Calculated properties

compound & space group & case & theory & remark & result \\
\hline
gas-phase dissociative electron attachment e⁻ + Al(MeCp) → Al + MeCp⁻ & - & - & ωB97M-V//ωB97X-D3(BJ) & not checked against measurements & thermodynamic threshold energy at 0 K 2.40 eV \\
amorphous In-Ga-Zn oxide (In:Ga:Zn = 2:2:1) & - & O atom (bonded to 2 In and 1 Ga at 1.90 to 2.11 Å), defect-free, quenched sample 4 & r2SCAN with semicore states & such values missed their lab check; a learned potential made the glass & electric quadrupole coupling constant C_Q of the O-17 nucleus 4.96 MHz \\
elementary step CH$_{2}$CH* + O* → C$_{2}$H$_{2}$* + OH* on Pt(111) & - & - & harmonic transition-state theory on rev-vdW-DF2 & this method missed its lab check on barriers & log10 k$_{fwd}$ (s⁻¹ per site, unit coverages) at 200 °C 1.7; log10 k$_{fwd}$ (s⁻¹ per site, unit coverages) at 300 °C 3.8; log10 k$_{fwd}$ (s⁻¹ per site, unit coverages) at 400 °C 5.2; log₁₀(k_−1/s⁻¹), reverse step, per site with θ = 1 for each reacting adsorbate, T = 300 °C 3.4 \\
gaseous PCl2(SH) & - & name: dichloro(sulfanyl)phosphine & binary-encounter-Bethe (BEB) theory on Hartree-Fock orbitals with an ωB97M-V threshold & not checked against measurements & electron collisional ionisation rate coefficient in a Maxwellian plasma with kT_e = 2 eV 3.1e-16 m³/s; electron collisional ionisation rate coefficient in a Maxwellian plasma with kT_e = 3 eV 2.7e-15 m³/s; electron collisional ionisation rate coefficient in a Maxwellian plasma with kT_e = 5 eV 1.8e-14 m³/s; electron collisional ionisation rate coefficient in a Maxwellian plasma with kT_e = 10 eV 9.4e-14 m³/s \\
gas-phase dissociative electron attachment e⁻ + AsH2(NEtMe) → AsH(NEtMe)⁻ + H & - & - & ωB97M-V//ωB97X-D3(BJ) & not checked against measurements & thermodynamic threshold energy at 0 K 1.88 eV \\
gas-phase reaction SiH4 + H2O → SiH3(OH) + H2 & - & - & r2SCAN-D4//PBE0-D3(BJ) & not checked against measurements; the barrier from the reactants' complex may be much higher & enthalpy of activation, ΔH‡, at T = 298 K for a single step, with separated reactants as the zero of enthalpy 138.8 kJ/mol \\
unsupported 6-cation-layer Hf$_{0.5}$Zr$_{0.5}$O$_{2}$ (010) slab cleaved from the antipolar Pbca phase & - & indexed with a = 10.0 Å, b = 5.2 Å, c = 5.1 Å, alternating Hf/Zr layers, coverage of 2 H$_{2}$O per 51 Å² surface cell on each side & r2SCAN+rVV10 & not checked against measurements & surface stress component parallel to the 5.06 Å lattice vector (positive = tensile) -0.65 N/m; surface stress σ$_{s}$ perpendicular to the 5.06 Å cell vector (negative if compressive) -1.30 N/m; magnitude of the surface shear stress along the 5.06 Å cell edge 0.15 N/m \\
bare Ir(111) surface & - & reaction N2H4 → NH2* + NH2* (dissociative adsorption), lateral cell area of 1.02 nm² & transition-state theory on RPBE//r2SCAN+rVV10 & r2SCAN+rVV10 missed its lab check on barriers & base-10 logarithm of the rate constant (s⁻¹) at 100 °C, with the adsorbed state as the initial state 11.0; base-10 logarithm of the rate constant (s⁻¹) at 200 °C, with the adsorbed state as the initial state 11.4; base-10 logarithm of the rate constant (s⁻¹) at 300 °C, with the adsorbed state as the initial state 11.7; base-10 logarithm of the rate constant (s⁻¹) at 400 °C, with the adsorbed state as the initial state 11.9 \\
amorphous SiO2 with 4.1 OH per nm² & - & Hf atom (bonded to 4 N, and to O of the surface) of intact adsorbed Hf(NEtMe)4, coverage 0.69 per nm² & HSE06 ΔSCF on r2SCAN+rVV10 geometries & not checked against measurements; one small patch, and a learned potential made the glass; the surface is metastable, as it has a lower form; at best metastable, as a reacted form is lower; less sure for a transition metal in a compound & Hf 4f7/2 binding energy shift relative to Hf bonded to 4 N in gas-phase Hf(NEtMe)4 0.70 eV \\
4-layer stack of BN in Ab Ca Ac Cb stacking & - & sites labeled bottom to top, uppercase for anions and lowercase for cations & rev-vdW-DF2 & not checked against measurements & VBM relative to the vacuum level above -5.922 eV; conduction band edge with respect to the vacuum level above the slab -1.613 eV \\
polar orthorhombic (Pca21) Hf$_{0.5}$Zr$_{0.5}$O$_{2}$ with Sc on 6.25% of the cation sites and compensating vacancies on 1.56% of the O sites & - & Hf$_{15}$Zr$_{15}$Sc$_{2}$O$_{63}$ SQS supercell, one configuration, matched to the polar phase's (001) plane at +2% biaxial strain, own lowest-energy orientation & r2SCAN+rVV10 & not checked against measurements & shortest edge length of the pseudo-cubic unit cell 4.981 Å; intermediate pseudocubic lattice parameter 5.141 Å; longest edge of the pseudocubic cell 5.346 Å \\
aqueous cleavage of the Si-H bond of Si-H on the dimer of a nine-atom cage cut from Si(100) and capped with H (a cluster model of silicon) by HF2⁻ & - & 3 additional explicit water molecules, 1 M etchant, associative mechanism & LC-ωPBE-D3(BJ)/SMD//B3LYP-D4 & this method missed its lab check & Gibbs free energy of activation ΔG‡ at 25 °C for the greatest climb from the reactants or any previously reached minimum 122.3 kJ/mol; log₁₀(k$_{TST}$/s⁻¹) per bond (25 °C, [etchant] = 1 M) -8.6 \\
an isolated pair of neutral La and Pt atoms & - & lowest electronic state found, head-on collision, by centre-of-mass energy & scalar-relativistic ωB97M-V & not checked against measurements; lacks spin-orbit coupling, which matters here & r$_{min}$(E = 1 eV) 1.810 Å; r$_{min}$(E = 3 eV) 1.760 Å; r$_{min}$(E = 10 eV) 1.647 Å; r$_{min}$(E = 30 eV) 1.479 Å; r$_{min}$(E = 100 eV) 1.245 Å \\
Li2PtSb & F-43m & r2SCAN structure & r2SCAN + Boltzmann transport with a constant relaxation time & this method missed its lab check on Hall coefficients for a constant mean free path & ordinary Hall effect (OHE) coefficient at 295 K (weak field, negative for electrons) 2.27 ×10⁻¹⁰ m³/C \\
bare GaP(110) surface & - & reaction Al (adatom) + Ga (top layer) → Al (top layer) + Ga (adatom) (an adatom's exchange into the top layer), lateral cell area of 1.25 nm² & r2SCAN+rVV10 & not checked against measurements & net energy change on reaction, ΔE -0.65 eV \\
the gas-phase dissociative electron attachment e⁻ + CHBr → CH⁻ + Br & - & - & B2GP-PLYP-D3(BJ)//ωB97X-D3(BJ) & not checked against measurements; a ground state's spin is unsure & thermodynamic threshold energy at 0 K 2.05 eV \\
gaseous WOCl2 & - & name: dichlorooxotungsten & PBE0-D3(BJ)//ωB97X-D3(BJ) & not checked against measurements & vertical detachment energy of the anion 1.93 eV \\
C$_{2}$H$_{4}$(ads) on Mo(321) & - & - & optB88-vdW//rev-vdW-DF2 & the same calculation in rev-vdW-DF2 missed its lab check on binding energies & adsorption free energy in the harmonic approximation at 200 °C and 10 Pa -0.42 eV; adsorption free energy in the harmonic approximation at 300 °C and 10 Pa -0.15 eV; adsorption free energy in the harmonic approximation at 400 °C and 10 Pa 0.11 eV \\
polar orthorhombic (Pca21) HfO2 with Ca on 3.12% of the cation sites and compensating vacancies on 1.56% of the O sites & - & (111) film at +1% biaxial strain, one quasi-random Hf31CaO63 cell, uniform polarization reversal with oxygen crossing the cation planes, through Pbcm & PBEsol & not checked against measurements & ferroelectric switching energy barrier 167.1 meV per formula unit; energy of the polarization-reversed state with respect to the starting state, for a fixed dopant arrangement -0.6 meV per formula unit; half of the polarisation reversal 2P_s along the c-axis 67.5 μC/cm² \\
zinc-blende BP & F-43m & As on B's site, charge +2 & PBEsol & from a small supercell, whose images affect the defect strongly & on-site IFC of As (isotropic) 20.9 eV/Å² \\
zinc blende gallium(III) phosphide & F$\bar{4}$3m & H$_{i}$-Vac$_{Ga}$ pair, charge 0, C3v symmetry, local vibrational mode: the highest of 2, mainly a stretch of P-H & r2SCAN & - & mode kinetic energy fraction on the defect H 0.97; mode KE fraction on one P (1.41 Å from defect H) 0.03; tilt of the defect H atom's oscillation direction away from ⟨111⟩ 0 ° \\
titanium trialuminide & I4/mmm & Co$_{Ti}$, element-rich limits at μ$_{i}$ = μ$_{i}$(pure element) or where a vacancy formation energy reaches zero, other compounds neglected & optB86b-vdW on r2SCAN geometries & not checked against measurements & heat of solution of bulk cobalt at the Ti-rich limit 1.32 eV; heat of solution of bulk cobalt at the Al-rich limit -0.29 eV \\
gaseous HfF⁻ & - & triplet, anion of: hafnium monofluoride & r2SCAN-D4//ωB97X-D3(BJ) & the singlet is spin-contaminated, so the true gap is probably about twice this; more diffuse functions might bind the anion more; the ion is at best metastable & ΔE(triplet → singlet) excluding zero-point energy 0.06 eV \\
abstraction reaction InF$_{3}$ + H → InF$_{2}$ + HF in the gas phase & - & - & CCSD(T)//ωB97X-D3(BJ) & - & enthalpy of reaction at 298 K -134.5 kJ/mol \\